HISS predicts that a tungsten–oxygen defect pair (W_In–O_i) in InGaZnO4 (P2/m, No. 10) (with its cations ordered, on the In site with 6 O neighbours at a mean 2.19 Å, net spin 0 μB at charge +1 and 1 μB at charge 0, in a metastable form at charge +1) (remark: such values missed their lab check) has a full width at half maximum of the emission band at 0 K for hole capture at charge 0 of 0.49 eV.

DD-r2SCAN gives Au on Si's site next to interstitial Na in diamond cubic Si (Fd-3m) (net spin 1 μB at charge +1 and 0 μB at charge 0) (remark: the spin is unsure; such values missed their lab check) an emission linewidth at 0 K for electron capture by the +1 charge state of 0.11 eV and a full width at half maximum of the emission band at 0 K for hole capture at charge 0 of 0.11 eV.

HSE06 gives a vacancy of O in ZrSiO4 (I41/amd) (net spin 1 μB at charge +1 and 0 μB at charge 0) (remark: one charge is never the lowest (negative U); such values missed their lab check) an emission linewidth at 0 K for electron capture by the +1 charge state of 0.60 eV and a full width at half maximum of the emission band at 0 K for hole capture at charge 0 of 0.62 eV.

HSE06 gives Pd on Mg's site in MgO (Fm-3m) (net spin 1 μB at charge +1 and 2 μB at charge 0) (remark: such values missed their lab check) an emission linewidth at 0 K for electron capture by the +1 charge state of 0.83 eV.

HSE06 gives nitrogen replacing oxygen (N_O) in ordered Hf0.5Zr0.5O2 (Pc, No. 7) (on the O site with 2 Hf + 2 Zr neighbours at a mean 2.19 Å, net spin 0 μB at charge +7 and 1 μB at charge +6, in a metastable form at charge +6) (remark: it has rearranged away from the named sites; one charge is never the lowest (negative U); an unsure charge correction; a lower structure may be missing; the host also self-traps holes; such values missed their lab check) a full width at half maximum of the emission band at 0 K for hole capture at charge +6 of 0.55 eV.

r2SCAN gives a sulfur–vacancy defect pair (S_N–Va_Al) in AlN (net spin 2 μB at charge 0 and 1 μB at charge -1, in a metastable form at charge -1) (remark: such values missed their lab check) an emission linewidth at 0 K for electron capture by the 0 charge state of 0.42 eV and a full width at half maximum of the emission band at 0 K for hole capture at charge -1 of 0.44 eV.

HISS predicts that a vacancy–hydrogen defect pair (Va_Si–H_i) in low quartz (SiO2) (net spin 1 μB at charge -2 and 0 μB at charge -3, in a metastable form at charge -2) (remark: one charge is never the lowest (negative U); an unsure charge correction; such values missed their lab check) has an emission linewidth at 0 K for electron capture by the -2 charge state of 0.69 eV and a full width at half maximum of the emission band at 0 K for hole capture at charge -3 of 0.68 eV.

HSE06 gives interstitial Zr in monoclinic ZrO2 (P21/c) (net spin 1 μB at charge +3 and 0 μB at charge +2) (remark: such values missed their lab check) an emission linewidth at 0 K for electron capture by the +3 charge state of 0.43 eV.

r2SCAN gives Y on Al's site next to a vacancy of O in α-Al2O3 (R-3c) (net spin 0 μB at charge 0 and 1 μB at charge -1) (remark: such values missed their lab check) a full width at half maximum of the emission band at 0 K for hole capture at charge -1 of 0.66 eV.

DD-r2SCAN gives Ti on Hf's site next to interstitial N in monoclinic HfO2 (P21/c) (net spin 0 μB at charge +3 and 1 μB at charge +2, in a metastable form at charge +3) (remark: such values missed their lab check) an emission linewidth at 0 K for electron capture by the +3 charge state of 0.63 eV.

DD-r2SCAN gives a nitrogen–vacancy defect pair (N_C–Va_C) in 4H-SiC (on the hexagonal site of C and the quasi-cubic site of C, net spin 0 μB at charge +1 and 1 μB at charge 0, in a metastable form at charge +1) (remark: such values missed their lab check) an emission linewidth at 0 K for electron capture by the +1 charge state of 0.41 eV and a full width at half maximum of the emission band at 0 K for hole capture at charge 0 of 0.39 eV.

HSE06 gives S on O's site next to a vacancy of Ga in β-Ga2O3 (C2/m) (on the Ga site with 4 O neighbours at a mean 1.84 Å and the O site with 3 Ga neighbours at a mean 1.91 Å, net spin 1 μB at charge -2 and 0 μB at charge -3) (remark: one charge is never the lowest (negative U); the host also self-traps holes; such values missed their lab check) a full width at half maximum of the emission band at 0 K for hole capture at charge -3 of 0.49 eV.

HSE06 predicts that a beryllium–oxygen defect pair (Be_C–O_C) in diamond (C) (net spin 1 μB at charge +1 and 0 μB at charge 0) (remark: such values missed their lab check) has an emission linewidth at 0 K for electron capture by the +1 charge state of 0.48 eV.

DD-r2SCAN gives an interstitial hydrogen atom (H_i) in GaP (net spin 1 μB at charge 0 and 0 μB at charge -1, in a metastable form at charge 0) (remark: one charge is never the lowest (negative U); such values missed their lab check) an emission linewidth at 0 K for electron capture by the 0 charge state of 0.14 eV and a full width at half maximum of the emission band at 0 K for hole capture at charge -1 of 0.15 eV.

DD-r2SCAN predicts that a vacant oxygen site (Va_O) in cubic Sc2O3 (Ia-3, No. 206) (net spin 0 μB at charge +2 and 1 μB at charge +1) (remark: such values missed their lab check) has an emission linewidth at 0 K for electron capture by the +2 charge state of 0.58 eV and a full width at half maximum of the emission band at 0 K for hole capture at charge +1 of 0.59 eV.

DD-r2SCAN gives rhenium replacing tungsten (Re_W) in 2H-WSe2 (net spin 1 μB at charge 0 and 0 μB at charge -1) (remark: such values missed their lab check) a full width at half maximum of the emission band at 0 K for hole capture at charge -1 of 0.13 eV.

DD-r2SCAN gives Ge on Hf's site in HfSiO4 (I41/amd) (net spin 1 μB at charge +1 and 0 μB at charge 0) (remark: such values missed their lab check) an emission linewidth at 0 K for electron capture by the +1 charge state of 0.63 eV.

HSE06 predicts that tellurium replacing oxygen (Te_O) in bixbyite In2O3 (net spin 1 μB at charge +1 and 0 μB at charge 0) (remark: one charge is never the lowest (negative U); the host also self-traps holes; such values missed their lab check) has a full width at half maximum of the emission band at 0 K for hole capture at charge 0 of 0.36 eV.

r2SCAN predicts that Sb on La's site in hexagonal La2O3 (P-3m1) (net spin 0 μB at charge +2 and 1 μB at charge +1, in a metastable form at charge +2) (remark: one charge is never the lowest (negative U); such values missed their lab check) has an emission linewidth at 0 K for electron capture by the +2 charge state of 0.54 eV.

r2SCAN predicts that a vacant gallium site (Va_Ga) in GaSb (net spin 1 μB at charge -2 and 0 μB at charge -3) (remark: depends on the cell's size; such values missed their lab check) has a full width at half maximum of the emission band at 0 K for hole capture at charge -3 of 0.04 eV.

r2SCAN gives Ti on Si's site next to a vacancy of N in beta-Si3N4 (P63/m) (on the N site with 3 Si neighbours at a mean 1.73 Å, net spin 1 μB at charge 0 and 0 μB at charge -1) (remark: such values missed their lab check) an emission linewidth at 0 K for electron capture by the 0 charge state of 0.55 eV and a full width at half maximum of the emission band at 0 K for hole capture at charge -1 of 0.54 eV.

DD-r2SCAN gives Cr on Ti's site in rutile TiO2 (P42/mnm) (net spin 0 μB at charge +2 and 1 μB at charge +1) (remark: a lower electronic state was found; depends on the cell's size; such values missed their lab check) an emission linewidth at 0 K for electron capture by the +2 charge state of 0.51 eV.

HSE06 predicts that chromium replacing aluminum (Cr_Al) in rhombohedral LaAlO3 (net spin 1 μB at charge +2 and 2 μB at charge +1) (remark: such values missed their lab check) has an emission linewidth at 0 K for electron capture by the +2 charge state of 0.52 eV.

DD-r2SCAN gives substitutional Cu on the B site in boron nitride (#216) (net spin 3 μB at charge +1 and 2 μB at charge 0) (remark: such values missed their lab check) an emission linewidth at 0 K for electron capture by the +1 charge state of 0.48 eV and a full width at half maximum of the emission band at 0 K for hole capture at charge 0 of 0.46 eV.